Computed values

With RS-DDH, we obtain for SrPbS2O8 (P-3m1) a computed electronic band gap of 7.14 eV.
With HSE06 hybrid DFT, we obtain for cubic CaSiO3 perovskite (ε_biax = +4.5% in the (110) plane) a computed electronic band gap of 4.54 eV.